Relaxed structures from a DFT study of interstitial H near the interface of HfO2 on Ge(001)

They can include metastable forms and reference structures, such as a clean host or a free molecule. Learned potentials proposed many of the starting structures, and made any amorphous part.

A periodic cell (Ge88H5Hf37O86, charge +1), relaxed in r2SCAN:
216
Lattice="11.3521 0 0 0 11.3521 0 -0.0988 -0.4446 27.7928" pbc="T T T"
Ge 0.432 2.458 0.461
Ge 8.212 5.513 0.539
Ge 5.906 7.938 0.488
Ge 11.107 8.804 0.472
Ge 2.715 0.037 0.605
Ge 3.358 5.012 0.621
Ge 8.767 0.001 0.7
Ge 5.169 3.239 0.674
Ge 9.85 7.04 1.695
Ge 7.102 9.798 1.722
Ge 4.243 1.38 1.942
Ge 1.507 4.116 1.925
Ge 4.236 6.904 1.938
Ge 1.337 9.915 1.983
Ge 10.129 1.433 2.053
Ge 6.976 4.113 2.065
Ge 11.327 5.621 3.161
Ge 5.696 11.232 3.217
Ge 2.808 8.423 3.272
Ge 8.507 8.434 3.259
Ge 2.816 2.703 3.444
Ge 8.539 2.764 3.371
Ge 5.665 5.62 3.471
Ge 0.033 11.29 3.51
Ge 7.108 1.276 4.709
Ge 9.944 4.253 4.727
Ge 1.385 6.991 4.677
Ge 4.256 9.861 4.696
Ge 4.236 4.16 4.816
Ge 7.104 7.078 4.784
Ge 9.89 9.829 4.77
Ge 1.435 1.351 4.907
Ge 5.702 2.726 6.146
Ge -0.008 8.409 6.134
Ge 2.88 -0.096 6.216
Ge 8.487 -0.093 6.184
Ge -0.021 2.819 6.209
Ge 2.794 5.606 6.156
Ge 8.525 5.652 6.176
Ge 5.66 8.479 6.178
Ge 4.298 1.352 7.615
Ge 9.894 1.362 7.589
Ge 1.411 4.229 7.631
Ge 7.099 4.185 7.56
Ge 4.207 7.043 7.569
Ge 9.938 7.046 7.617
Ge 1.405 9.827 7.57
Ge 7.075 9.881 7.63
Ge -0.018 -0.085 8.966
Ge 2.863 2.792 9.004
Ge 8.509 2.805 9.02
Ge -0.012 5.64 9.044
Ge 5.637 5.604 8.953
Ge 2.796 8.438 9.028
Ge 8.529 8.485 9.032
Ge 5.679 -0.054 9.059
Ge 1.409 1.344 10.344
Ge 7.061 7.03 10.346
Ge 7.099 1.391 10.448
Ge 4.204 9.882 10.425
Ge 4.245 4.237 10.461
Ge 9.956 4.201 10.454
Ge 1.355 7.073 10.495
Ge 9.949 9.905 10.495
Ge 2.76 -0.038 11.823
Ge 0.065 2.733 11.815
Ge 8.497 5.672 11.779
Ge 5.645 8.435 11.762
Ge 8.567 0.042 11.884
Ge 5.675 2.798 11.865
Ge 2.743 5.614 11.876
Ge -0.012 8.503 12.001
Ge 7.056 9.94 13.114
Ge 4.151 1.415 13.22
Ge 7.235 4.137 13.221
Ge 4.169 7.067 13.205
Ge 1.354 4.188 13.329
Ge 9.875 7.021 13.342
Ge 10.033 1.403 13.363
Ge 1.413 9.983 13.429
Ge 5.822 5.728 14.314
Ge 5.506 -0.131 14.453
Ge 10.817 5.13 14.525
Ge 9.146 3.314 14.596
Ge 8.195 8.372 14.574
Ge 3.174 8.803 14.637
Ge 2.635 2.612 14.762
O 6.771 7.238 14.77
Ge 0.189 0.226 14.945
O 4.378 10.051 15.259
O 1.413 1.465 15.549
H 6.301 0.533 15.583
O 5.68 5.302 16.036
H 11.231 5.38 15.964
O 3.385 2.896 16.329
O 8.899 2.92 16.346
O 2.893 5.607 16.314
O 2.64 8.474 16.256
O 8.095 8.732 16.324
O 10.738 -0.159 16.474
O 8.458 5.862 16.697
Hf 6.599 7.104 16.918
O -0.028 8.073 17.035
O 7.984 0.394 17.239
O 5.018 8.12 17.241
H 1.562 3.927 17.262
O 4.3 0.599 17.397
O 5.852 3.061 17.381
Hf 1.843 6.959 17.42
Hf 7.601 4.137 17.486
Hf 4.122 4.568 17.505
O 2.058 10.727 17.452
Hf 4.014 9.856 17.573
Hf 2.372 1.364 17.774
O 0.268 5.694 17.797
Hf 6.224 1.148 17.966
Hf 9.746 1.506 18
O 1.769 3.504 18.108
Hf 9.858 6.938 18.072
Hf 0.24 9.901 18.112
Hf 8.107 9.877 18.168
O 6.068 10.303 18.25
O 5.932 5.604 18.374
O 0.431 1.115 18.595
O 7.718 7.626 18.574
O 7.968 2.433 18.841
O 10.293 3.35 18.836
O 3.04 5.907 18.786
O 9.666 -0.245 18.929
O 1.798 8.442 18.892
O 9.842 8.825 18.868
O 8.338 5.046 19.082
Hf 0.41 4.511 19.474
O 3.902 9.91 19.583
O 2.785 1.174 19.744
O 4.173 3.738 19.652
O 5.697 0.986 19.872
O 10.452 6.392 19.907
Hf 6.866 6.35 20.005
O 0.453 10.284 20.107
O 7.705 10.159 20.168
Hf 8.92 3.599 20.481
O 6.007 8.11 20.53
Hf 5.707 10.216 20.58
O 1.222 2.995 20.715
Hf 3.393 5.449 20.735
Hf 0.862 0.964 20.757
O 10.127 1.627 20.837
Hf 4.35 2.117 20.806
Hf 2.382 9.081 20.771
Hf 9.577 10.252 20.934
O 1.322 5.592 20.997
O 3.347 7.351 21.314
O 7.839 5.193 21.372
O 5.351 5.725 21.43
O 10.529 4.384 21.482
O 9.472 8.439 21.841
Hf 10.9 6.704 21.869
O 4.173 9.511 22.028
O 1.975 10.825 21.988
O 0.852 8.282 22.095
O 8.082 2.861 22.207
O 5.447 0.251 22.252
O 10.85 -0.25 22.367
O 8.373 -0.024 22.444
O 3.191 1.698 22.408
O 5.325 3.074 22.403
O 3.014 4.311 22.405
Hf 5.157 7.7 22.394
Hf 0.992 3.947 22.548
Hf 9.591 1.593 22.822
O 6.731 9.125 22.812
Hf 6.727 4.412 22.853
O 0.35 2.033 23.195
Hf 3.637 -0.167 23.264
O 9.516 6.386 23.359
O 6.769 6.607 23.358
O 0.622 5.723 23.503
Hf 0.617 9.8 23.453
Hf 8.379 8.149 23.677
Hf 6.755 -0.291 23.798
Hf 3.805 3.158 23.875
O 2.473 9.769 24.248
O 4.609 7.439 24.331
O 9.637 3.373 24.416
O 10.335 8.985 24.419
O 1.837 3.669 24.567
O 4.971 4.664 24.558
O 6.892 1.548 24.742
O 4.975 10.41 24.657
O 9.486 0.926 24.763
O 3.039 1.365 24.846
O 7.43 4.484 24.795
O 8.005 9.847 24.95
O 0.362 -0.228 25.116
Hf 1.06 1.691 25.123
Hf 9.394 5.336 25.065
Hf 6.1 6.258 25.285
Hf 1.45 5.699 25.417
O 8.115 6.972 25.459
Hf 3.679 8.825 25.57
Hf 9.765 10.521 25.645
Hf 8.38 2.39 25.693
O 2.174 7.488 25.698
O 11.023 5.7 26.171
O 11.206 2.425 26.617
O 5.254 7.77 26.641
O 2.699 4.878 26.809
H 0.321 8.007 26.942
O 8.531 0.548 27.026
O 8.7 4.08 26.994
H 5.562 2.411 27.055
O 3.37 9.912 27.236
O 1.57 0.84 27.591
O 6.72 6.02 27.603
O 9.887 9.738 27.638

A periodic cell (Ge88H5Hf37O86, charge +1), relaxed in r2SCAN:
216
Lattice="11.3521 0 0 0 11.3521 0 -0.0988 -0.4446 27.7928" pbc="T T T"
Ge 0.305 2.449 0.477
Ge 5.822 7.949 0.523
Ge 11.074 8.76 0.465
Ge 2.621 0.07 0.608
Ge 5.086 3.234 0.647
Ge 3.259 4.99 0.628
Ge 8.107 5.518 0.558
Ge 8.76 11.279 0.719
Ge 9.793 7.018 1.685
Ge 7.049 9.78 1.726
Ge 4.178 1.381 1.929
Ge 1.427 4.088 1.936
Ge 4.154 6.883 1.936
Ge 1.282 9.902 1.972
Ge 10.063 1.397 2.084
Ge 6.893 4.083 2.054
Ge 11.265 5.603 3.155
Ge 8.459 8.411 3.249
Ge 5.638 11.227 3.194
Ge 2.751 8.414 3.264
Ge 2.752 2.678 3.438
Ge 8.469 2.747 3.363
Ge 5.6 5.599 3.459
Ge -0.01 11.259 3.518
Ge 7.048 1.256 4.692
Ge 9.893 4.229 4.71
Ge 1.333 6.974 4.657
Ge 4.217 9.841 4.674
Ge 4.18 4.132 4.796
Ge 7.059 7.048 4.761
Ge 9.844 9.798 4.758
Ge 1.398 1.321 4.901
Ge 5.653 2.706 6.127
Ge 2.752 5.586 6.122
Ge 11.3 8.381 6.119
Ge 5.628 8.458 6.147
Ge 8.447 11.241 6.148
Ge 11.294 2.798 6.18
Ge 8.486 5.631 6.156
Ge 2.852 11.233 6.197
Ge 9.863 1.337 7.546
Ge 7.063 4.163 7.526
Ge 4.184 7.008 7.52
Ge 1.377 9.8 7.531
Ge 4.269 1.323 7.599
Ge 1.379 4.208 7.594
Ge 9.909 7.014 7.604
Ge 7.057 9.854 7.589
Ge 11.306 -0.11 8.916
Ge 5.62 5.589 8.919
Ge 5.677 -0.087 9.018
Ge 2.833 2.778 8.967
Ge 8.491 2.788 8.965
Ge -0.027 5.607 9.023
Ge 2.775 8.4 8.958
Ge 8.509 8.47 9.002
Ge 1.375 1.32 10.286
Ge 7.053 7.014 10.313
Ge 4.216 9.803 10.338
Ge 7.106 1.37 10.387
Ge 4.226 4.219 10.414
Ge 9.934 4.163 10.418
Ge 1.356 7.057 10.447
Ge 9.946 9.883 10.461
Ge 2.779 -0.101 11.664
Ge 8.507 5.669 11.732
Ge 5.624 8.385 11.743
Ge 8.568 0.028 11.839
Ge 0.023 2.676 11.786
Ge 5.681 2.775 11.779
Ge 2.751 5.62 11.832
Ge -0.005 8.475 11.958
Ge 4.17 1.309 13.042
Ge 7.052 9.923 13.039
Ge 7.24 4.115 13.123
Ge 1.309 4.196 13.214
Ge 4.195 6.998 13.235
Ge 9.889 7.006 13.325
Ge 1.512 9.946 13.307
Ge 10.001 1.368 13.389
Ge 5.885 5.67 14.325
Ge 5.541 -0.128 14.399
Ge 2.822 2.728 14.456
Ge 10.811 5.099 14.51
Ge 8.203 8.388 14.509
Ge 9.086 3.322 14.567
Ge 3.214 8.774 14.618
O 6.793 7.236 14.71
Ge 0.213 0.053 14.84
O 4.435 10.039 15.222
H 6.297 0.626 15.499
O 1.465 1.544 15.45
O 3.986 3.162 15.618
H 0.924 2.181 15.948
H 11.283 5.305 15.94
O 5.904 5.272 16.056
O 3.111 5.641 16.167
O 2.673 8.459 16.227
O 8.047 8.837 16.22
O 8.699 3.063 16.265
O 11.026 10.769 16.351
O 8.541 5.967 16.683
Hf 6.704 7.161 16.875
O 0.206 7.771 16.894
Hf 4.171 4.394 17.308
O 5.024 8.019 17.266
Hf 1.996 6.787 17.359
O 2.256 10.676 17.384
O 4.409 0.716 17.456
O 5.893 3.047 17.46
Hf 7.596 4.227 17.517
Hf 4.231 9.831 17.491
O 8.293 0.542 17.561
O 2.4 3.187 17.794
O 6.224 10.392 17.769
O 0.393 5.572 17.921
Hf 0.569 9.556 17.888
Hf 6.337 1.162 18.049
Hf 2.553 1.172 18.094
Hf 9.984 6.799 18.101
Hf 8.279 9.901 18.131
O 6.018 5.62 18.394
O 10.004 8.852 18.389
O 0.499 1.29 18.648
O 7.734 7.773 18.553
Hf 9.757 1.554 18.701
O 3.014 5.534 18.722
O 2.019 8.241 18.82
O 10.491 3.531 18.929
O 8.017 2.714 19.004
O 8.505 5.277 19.013
Hf 1.055 4.061 19.111
O 9.767 -0.299 19.469
O 4.074 9.872 19.539
O 0.957 10.279 19.812
O 5.788 0.889 19.934
O 4.308 3.624 19.926
O 2.911 1.028 20.012
Hf 6.925 6.501 19.955
O 10.367 6.664 20.045
O 7.55 10.11 20.039
Hf 9.142 4.004 20.5
O 5.973 8.149 20.586
Hf 3.479 5.362 20.731
Hf 2.443 9.086 20.695
Hf 0.801 0.779 20.783
O 10.025 1.859 20.811
O 1.215 2.796 20.789
O 1.398 5.291 20.755
Hf 5.666 10.235 20.764
Hf 4.501 2.043 21.052
O 3.363 7.299 21.253
Hf 9.129 10.327 21.261
O 7.968 5.508 21.367
O 5.432 5.744 21.454
O 10.532 4.519 21.847
Hf 10.858 6.726 21.941
O 0.843 8.338 22.014
O 9.361 8.481 21.98
O 8.084 3.114 22.096
O 4.09 9.528 22.078
O 1.919 10.864 22.075
O 10.789 -0.22 22.207
O 5.341 0.324 22.364
Hf 5.082 7.702 22.393
O 8.173 0.255 22.472
Hf 1.05 3.967 22.487
O 3.086 4.414 22.507
O 3.193 1.777 22.568
O 5.371 3.144 22.655
Hf 6.781 4.571 22.748
Hf 9.521 1.855 22.843
O 6.714 9.293 22.756
O 0.235 2.101 23.255
Hf 3.528 -0.105 23.39
O 0.817 5.85 23.413
O 6.701 6.743 23.404
Hf 0.573 9.813 23.385
O 9.514 6.442 23.5
Hf 8.29 8.143 23.773
Hf 6.66 -0.233 23.952
Hf 3.781 3.248 24.029
O 4.525 7.49 24.337
O 2.378 9.756 24.291
O 10.305 9.024 24.425
O 9.431 3.363 24.456
O 1.754 3.685 24.572
O 9.375 0.901 24.683
O 7.247 4.642 24.705
O 4.903 10.449 24.725
O 6.805 1.557 24.95
O 0.3 -0.172 25.046
O 2.954 1.382 24.962
O 4.699 4.759 24.964
O 7.956 9.874 24.974
Hf 0.979 1.749 25.149
Hf 9.236 5.352 25.147
Hf 5.967 6.287 25.331
Hf 1.403 5.709 25.384
O 8.043 7.01 25.557
Hf 3.578 8.816 25.621
Hf 9.769 10.541 25.634
Hf 8.384 2.283 25.825
O 2.133 7.475 25.824
O 10.956 5.668 26.091
O 10.989 2.356 26.631
O 5.175 7.817 26.681
O 2.455 4.799 26.875
H 0.295 7.952 26.944
H 5.482 2.388 27.04
O 8.551 4.097 26.972
O 8.548 0.506 27.054
O 3.288 9.959 27.242
O 1.452 0.858 27.588
O 6.619 6.03 27.635
O 9.872 9.704 27.622

A periodic cell (Ge88H5Hf37O86, charge +1), relaxed in r2SCAN:
216
Lattice="11.3521 0 0 0 11.3521 0 -0.0988 -0.4446 27.7928" pbc="T T T"
Ge 0.376 2.423 0.477
Ge 8.206 5.503 0.529
Ge 5.917 7.924 0.497
Ge 11.144 8.747 0.469
Ge 2.685 0.056 0.613
Ge 5.17 3.206 0.646
Ge 3.357 4.968 0.596
Ge 8.835 11.266 0.685
Ge 9.864 7.008 1.688
Ge 7.121 9.772 1.713
Ge 4.244 1.367 1.934
Ge 1.498 4.092 1.903
Ge 4.232 6.872 1.913
Ge 6.98 4.076 2.035
Ge 1.345 9.891 1.979
Ge 10.125 1.378 2.076
Ge 11.336 5.593 3.154
Ge 8.524 8.403 3.248
Ge 5.706 11.212 3.198
Ge 2.822 8.399 3.259
Ge 2.815 2.681 3.428
Ge 8.536 2.733 3.362
Ge 5.674 5.588 3.443
Ge 0.052 11.248 3.52
Ge 7.112 1.247 4.699
Ge 9.959 4.217 4.712
Ge 1.399 6.966 4.662
Ge 4.278 9.829 4.68
Ge 4.247 4.131 4.792
Ge 7.119 7.04 4.761
Ge 9.907 9.79 4.763
Ge 1.46 1.317 4.897
Ge 5.708 2.698 6.133
Ge 2.819 5.581 6.131
Ge 0.008 8.372 6.129
Ge 0.003 2.784 6.187
Ge 8.543 5.62 6.16
Ge 5.686 8.446 6.157
Ge 2.906 11.224 6.206
Ge 8.512 11.232 6.16
Ge 7.115 4.154 7.539
Ge 4.237 7.008 7.544
Ge 4.322 1.317 7.611
Ge 9.925 1.329 7.567
Ge 1.442 4.193 7.597
Ge 9.959 7.007 7.612
Ge 1.429 9.791 7.554
Ge 7.115 9.846 7.596
Ge 0.008 -0.119 8.95
Ge 5.667 5.577 8.94
Ge 5.739 -0.091 9.024
Ge 2.883 2.768 8.991
Ge 8.542 2.779 8.984
Ge 0.027 5.591 9.016
Ge 2.827 8.396 8.997
Ge 8.552 8.458 9.022
Ge 1.43 1.315 10.326
Ge 7.087 7.005 10.343
Ge 7.162 1.356 10.414
Ge 4.276 4.209 10.446
Ge 9.988 4.164 10.426
Ge 4.273 9.826 10.361
Ge 1.397 7.016 10.462
Ge 9.978 9.873 10.486
Ge 2.864 -0.074 11.716
Ge 0.048 2.674 11.809
Ge 5.749 2.776 11.81
Ge 8.562 5.666 11.753
Ge 5.65 8.383 11.772
Ge 8.611 0.025 11.892
Ge 2.778 5.579 11.88
Ge 0.037 8.446 11.947
Ge 4.245 1.368 13.129
Ge 7.079 9.909 13.082
Ge 7.318 4.108 13.164
Ge 1.355 4.131 13.282
Ge 4.2 7.002 13.267
Ge 9.933 6.997 13.35
Ge 1.532 9.924 13.252
Ge 10.069 1.355 13.435
Ge 5.922 5.675 14.309
Ge 5.532 -0.176 14.451
Ge 10.857 5.088 14.534
Ge 2.695 2.535 14.608
Ge 8.236 8.377 14.554
Ge 9.146 3.298 14.651
O 6.782 7.262 14.73
Ge 3.176 8.78 14.655
Ge 0.346 0.053 14.797
O 4.359 10.057 15.272
O 1.651 1.234 15.385
H 6.311 0.5 15.592
O 5.839 5.251 16.038
H -0.052 5.361 15.959
O 3.463 2.885 16.144
O 11.02 10.543 16.128
O 2.972 5.702 16.346
O 2.521 8.543 16.259
O 8.033 8.845 16.274
O 8.709 3.062 16.375
O 8.426 5.985 16.696
Hf 6.56 7.178 16.867
O 11.262 7.932 17.083
H 0.206 2.557 17.204
O 4.945 8.152 17.213
O 4.308 0.613 17.373
Hf 1.788 6.939 17.422
O 8.016 0.566 17.469
O 0.127 1.655 17.545
O 5.712 3.088 17.498
Hf 7.434 4.245 17.459
Hf 3.933 4.46 17.54
Hf 2.441 1.402 17.629
Hf 3.99 9.873 17.608
O 2.027 10.786 17.59
O 0.201 5.67 17.868
Hf 6.182 1.195 18.027
Hf 0.258 9.761 17.959
O 2.105 3.397 18.115
Hf 8.142 9.907 18.132
Hf 9.779 6.825 18.196
O 6.11 10.347 18.225
O 5.772 5.701 18.378
Hf 9.588 1.634 18.484
O 7.638 7.765 18.536
O 9.951 10.991 18.603
O 2.764 5.745 18.876
O 1.863 8.426 18.861
O 7.899 2.733 18.981
O 10.378 3.507 19.034
O 8.248 5.281 18.985
O 9.898 8.734 19.039
Hf 0.817 4.375 19.307
O 3.981 9.971 19.617
O 2.67 1.196 19.716
O 4.177 3.782 19.842
O 5.678 0.997 19.919
Hf 6.749 6.483 19.946
O 0.593 10.463 20.027
O 10.217 6.174 20.088
O 7.859 10.323 20.122
Hf 9.025 4.118 20.499
O 5.982 8.218 20.525
O 10.134 1.311 20.617
Hf 2.43 9.145 20.729
Hf 5.814 10.287 20.663
O 1.137 2.954 20.789
Hf 3.374 5.473 20.826
Hf 9.809 10.208 20.761
Hf 4.291 2.096 20.86
O 1.257 5.521 20.991
Hf 1.031 0.934 21.111
O 3.348 7.408 21.276
O 7.784 5.477 21.371
O 5.323 5.798 21.481
O 10.439 4.362 21.899
Hf 10.9 6.694 21.911
O 9.49 8.496 21.86
O 8.082 3.049 22.048
O 0.846 8.3 21.981
O 4.185 9.579 22.041
O 1.999 10.755 22.102
O 5.387 0.353 22.323
O 10.857 -0.359 22.377
O 3.021 1.682 22.367
Hf 5.134 7.793 22.416
O 8.277 0.169 22.482
O 5.248 3.08 22.5
O 2.978 4.39 22.497
Hf 0.928 3.975 22.588
Hf 9.497 1.665 22.705
O 6.719 9.27 22.721
Hf 6.69 4.481 22.776
O 0.341 1.938 23.075
Hf 3.631 -0.157 23.367
O 9.521 6.447 23.392
O 6.749 6.76 23.352
O 0.715 5.832 23.526
Hf 0.631 9.691 23.467
Hf 8.369 8.199 23.624
Hf 6.759 -0.201 23.835
Hf 3.743 3.228 23.937
O 4.571 7.463 24.328
O 2.506 9.673 24.252
O 9.643 3.401 24.43
O 10.363 8.917 24.453
O 1.688 3.633 24.585
O 9.712 0.94 24.675
O 7.38 4.636 24.654
O 4.878 4.697 24.655
O 4.983 10.46 24.717
O 2.937 1.37 24.829
O 7.101 1.57 24.82
O 8.051 9.899 24.879
O 0.443 -0.327 25.129
Hf 0.919 1.649 25.075
Hf 9.33 5.381 25.069
Hf 6.097 6.304 25.264
Hf 1.419 5.696 25.45
O 8.096 7.034 25.467
Hf 3.662 8.799 25.635
Hf 9.825 10.497 25.61
Hf 8.639 2.303 25.786
O 2.188 7.458 25.832
O 10.985 5.689 26.174
O 11.024 2.305 26.632
O 5.272 7.789 26.651
O 2.665 4.768 26.783
O 8.648 4.105 26.932
O 8.653 0.467 26.997
H 5.547 2.369 27.029
H 0.395 7.947 26.964
O 3.355 9.945 27.245
O 1.527 0.848 27.587
O 6.724 6.017 27.601
O 9.934 9.668 27.605

A periodic cell (Ge88H5Hf37O86, net moment 1 μB), relaxed in r2SCAN:
216
Lattice="11.3521 0 0 0 11.3521 0 -0.0988 -0.4446 27.7928" pbc="T T T"
Ge 0.355 2.413 0.494
Ge 8.177 5.494 0.527
Ge 5.877 7.909 0.489
Ge 11.13 8.726 0.492
Ge 2.647 0.023 0.621
Ge 5.122 3.194 0.631
Ge 3.312 4.968 0.588
Ge 8.814 11.256 0.688
Ge 9.835 6.991 1.701
Ge 7.093 9.753 1.715
Ge 4.214 1.348 1.93
Ge 1.476 4.079 1.918
Ge 4.207 6.847 1.925
Ge 6.939 4.06 2.028
Ge 1.317 9.869 2.01
Ge 10.099 1.365 2.089
Ge 11.314 5.583 3.165
Ge 5.686 11.202 3.201
Ge 2.805 8.378 3.27
Ge 8.501 8.394 3.258
Ge 2.799 2.67 3.439
Ge 8.504 2.723 3.359
Ge 5.652 5.571 3.454
Ge 0.025 11.241 3.541
Ge 7.092 1.234 4.711
Ge 9.932 4.202 4.715
Ge 1.381 6.949 4.68
Ge 4.256 9.816 4.685
Ge 4.229 4.12 4.816
Ge 7.099 7.027 4.775
Ge 9.88 9.778 4.788
Ge 1.437 1.311 4.915
Ge 5.705 2.692 6.149
Ge 0.005 8.372 6.143
Ge -0.017 2.786 6.204
Ge 2.803 5.575 6.157
Ge 8.537 5.613 6.172
Ge 5.671 8.447 6.165
Ge 2.898 11.222 6.213
Ge 8.487 11.227 6.185
Ge 4.317 1.308 7.623
Ge 9.908 1.323 7.587
Ge 7.113 4.149 7.564
Ge 1.424 4.188 7.63
Ge 4.225 7.017 7.565
Ge 9.959 7.002 7.622
Ge 1.428 9.791 7.576
Ge 7.083 9.84 7.632
Ge 5.673 5.596 8.946
Ge 0.01 -0.11 8.962
Ge 2.9 2.771 8.999
Ge 8.54 2.774 9.019
Ge 0.034 5.616 9.05
Ge 2.84 8.418 9.037
Ge 8.559 8.457 9.025
Ge 5.703 -0.093 9.071
Ge 1.459 1.305 10.334
Ge 9.999 4.17 10.447
Ge 7.097 7.011 10.36
Ge 7.134 1.352 10.45
Ge 4.282 4.234 10.451
Ge 1.413 7.047 10.508
Ge 4.248 9.845 10.469
Ge 9.978 9.872 10.49
Ge 2.801 -0.058 11.845
Ge 0.137 2.717 11.786
Ge 5.724 2.798 11.831
Ge 8.56 5.66 11.768
Ge 5.713 8.415 11.816
Ge 8.607 0.007 11.891
Ge 2.832 5.627 11.903
Ge 0.049 8.497 11.982
Ge 4.209 1.434 13.193
Ge 7.306 4.1 13.194
Ge 7.125 9.916 13.191
Ge 10.121 1.364 13.318
Ge 1.436 4.161 13.304
Ge 4.265 7.043 13.299
Ge 9.95 7.007 13.317
Ge 1.456 9.945 13.455
Ge 5.557 -0.086 14.437
Ge 5.969 5.697 14.362
Ge 9.242 3.273 14.523
Ge 10.897 5.104 14.471
Ge 8.344 8.364 14.636
Ge 3.243 8.818 14.684
Ge 2.725 2.627 14.773
O 6.951 7.18 14.819
Ge 0.272 0.245 14.939
O 4.304 10.218 15.225
H 6.298 0.597 15.591
O 1.496 1.479 15.558
H 11.28 5.351 15.919
O 5.902 5.217 16.099
O 9.001 2.846 16.285
O 2.732 8.538 16.335
O 3.421 2.967 16.356
O 3.038 5.75 16.386
O 8.318 8.631 16.421
O 10.782 -0.092 16.463
O 8.55 5.834 16.819
Hf 6.632 7.098 16.957
O -0.001 8.191 16.998
O 5.241 8.377 16.954
O 7.984 0.334 17.187
H 1.539 3.922 17.173
Hf 7.652 4.042 17.333
O 4.325 0.66 17.425
Hf 1.826 7.034 17.443
O 5.863 3.093 17.466
Hf 4.074 9.953 17.536
O 2.075 10.772 17.493
Hf 4.119 4.616 17.595
O 0.235 5.784 17.731
Hf 2.371 1.411 17.802
Hf 6.279 1.159 18.007
Hf 9.78 1.521 17.956
O 1.67 3.499 18.031
Hf 9.885 7.046 17.985
Hf 0.241 10 18.121
Hf 8.117 9.884 18.184
O 6.087 10.358 18.332
O 5.57 5.941 18.425
O 0.425 1.169 18.605
O 7.722 7.604 18.629
O 8.018 2.311 18.776
O 10.216 3.455 18.805
O 9.693 -0.243 18.88
O 2.759 5.804 18.862
O 1.736 8.451 18.931
O 9.881 8.849 18.957
O 7.817 4.805 19.101
Hf 0.399 4.585 19.415
O 3.907 9.899 19.55
O 4.149 3.791 19.709
O 2.782 1.225 19.776
O 10.281 6.282 19.824
O 5.711 1.029 19.908
Hf 6.752 6.378 20.016
O 0.481 10.38 20.116
O 7.727 10.199 20.183
Hf 8.861 3.661 20.445
O 5.983 8.171 20.557
Hf 5.709 10.265 20.59
O 1.188 3.085 20.68
Hf 0.861 1.044 20.842
O 10.095 1.626 20.845
Hf 4.355 2.149 20.846
Hf 3.301 5.483 20.784
Hf 2.365 9.145 20.758
Hf 9.617 10.245 20.903
O 1.207 5.652 21.019
O 3.309 7.398 21.302
O 7.851 5.309 21.384
O 10.446 4.411 21.509
O 5.287 5.757 21.469
Hf 10.794 6.711 21.813
O 9.419 8.441 21.817
O 0.787 8.289 22.013
O 4.159 9.582 22.005
O 1.943 10.863 22.023
O 8.007 2.904 22.141
O 5.406 0.33 22.288
O 10.805 -0.304 22.398
O 8.335 -0.01 22.449
O 3.135 1.751 22.398
Hf 5.105 7.764 22.399
O 5.247 3.135 22.474
Hf 0.869 3.997 22.541
O 2.905 4.4 22.468
Hf 9.479 1.588 22.791
Hf 6.696 4.483 22.815
O 6.686 9.193 22.828
O 0.325 2.002 23.039
Hf 3.601 -0.118 23.297
O 9.456 6.418 23.342
O 6.714 6.688 23.34
Hf 0.622 9.747 23.429
O 0.533 5.775 23.512
Hf 8.337 8.179 23.662
Hf 6.732 -0.266 23.816
Hf 3.677 3.216 23.901
O 2.512 9.68 24.161
O 4.562 7.468 24.328
O 9.681 3.413 24.411
O 10.341 8.928 24.405
O 1.66 3.657 24.567
O 4.865 4.686 24.645
O 7.269 1.517 24.714
O 7.386 4.612 24.708
O 4.95 10.505 24.699
O 9.855 0.951 24.761
O 2.862 1.372 24.805
O 8.053 9.906 24.92
Hf 0.84 1.65 25.031
Hf 9.33 5.387 25.044
O 0.478 -0.373 25.156
Hf 6.054 6.279 25.268
Hf 1.364 5.697 25.416
O 8.077 7.038 25.451
Hf 3.62 8.812 25.589
Hf 9.848 10.461 25.633
O 2.132 7.476 25.724
Hf 8.698 2.31 25.805
O 10.95 5.715 26.189
O 5.211 7.772 26.649
O 11.017 2.334 26.651
O 2.601 4.833 26.793
O 8.653 0.468 27.006
H 5.506 2.358 27.015
O 8.658 4.091 26.95
H 0.391 7.935 26.988
O 3.289 9.923 27.222
O 1.478 0.812 27.625
O 6.702 6.012 27.58
O 9.921 9.649 27.616
